DFT results

At the r²SCAN level, o-RuScSi shows a crystallographic density Dx of 6.04 g/cc, an E_hull (compound itself excluded from the hull) of 32 meV/atom, an energy of cohesion of 5.93 eV atom⁻¹ and a density of states at the Fermi level of 0.81 per eV per atom.
According to r²SCANh, Ga2MgO4 (P2_1/c) has a calculated smallest direct band-gap energy Eg,dir of 4.16 eV, a crystallographic density Dx of 4.56 g/cc and an E_hull (compound itself excluded from the hull) of 131 meV/atom. Measurements on Ga2MgO4 (spinel, Fd-3m) find a density of 5.317 g/cm³ (single crystal, X-ray density).
At the r²SCAN level, Ba3FeO9Ta2 (0001) (P-3m1) shows a γ_surf of 0.90 J m-2.
According to r²SCAN, NdNiPt2Si (P4mm) has a bulk modulus K of 164 GPa.
According to r²SCAN+U, F4FeK (Cmcm) has a magnetic moment of 0.00 Bohr magnetons per atom.
At the r²SCAN, from the Fermi surface level, SSbSc2 (R-3m) shows an average unscreened plasma frequency of 3.87 eV.
According to r²SCAN, IrMgO4 (120) (P2/c) has a γ_surf of 1.06 J m-2.
According to DD-r²SCANH with spin-orbit coupling, SrSc2O4 (Fd-3m) has a calculated band-gap energy of 6.53 eV.